rhombohedral Ag₂CaLi₂P₂ in No. 166
functional: GAM
average DOS within approximately ±0.2 eV of the Fermi level: 0.068 states/eV per atom

BaIrIn2 in Cmcm
functional: r2SCAN+D3(BJ)-ATM
average DOS within approximately ±0.2 eV of the Fermi level: 0.462 states/eV per atom